Computed values

r2SCAN+rVV10 run on six-coordinate site of α-AlF3(01-12), reaction AlBr2* + F* + HBr(g) → AlBr3* + HF(g) at a top Al atom (originally bonded to 6 F), 1.92 nm² surface cell (remark: not checked against measurements; a state may be metastable) finished: ΔE of ligand uptake = 1.90 eV